Simulation summary

W2Se3Te (#156) | GW (G0W0@PBEsol) | calculated E_gap: 1.19 eV
MnMoN2 (#194) | HSE06 hybrid DFT (remark: not the ground state) | calculated E_gap: 0.72 eV
In3Au4Sn (#229), on the lattice of Mg3Au4Sn | HSE06 hybrid DFT | calculated E_gap: 0.00 eV
Pt2LiB (#164) | HSE06 hybrid DFT | calculated E_gap: 0.00 eV
V3C2 (R-3c) | HSE06 hybrid DFT | calculated E_gap: 0.00 eV
Hg4ZnS3Se2 (#160), on the lattice of Cd4ZnS3Se2 | TM | calculated E_gap: 0.00 eV
InAsO4 (I41/amd) | DFT (PBEsol) | calculated E_gap: 1.84 eV
MnCo3Ga2 (P2/m) | PBEsol+SOC | calculated E_gap: 0.00 eV
hexagonal niobium disilicide | HISS+SOC | calculated E_gap: 0.00 eV [observed: band gap = 0 eV (a metal, no gap)]
Hf3TiC2Ge2 (P3m1) | HSE06 hybrid DFT | calculated E_gap: 0.00 eV
Pb4CdSe2Te3 (#160) | HISS | calculated E_gap: 1.16 eV
La4NiPt3Bi4 (#215) | HISS+SOC (remark: doubtful: the gap is so narrow that the bands may be crossed or inverted) | calculated E_gap: 0.12 eV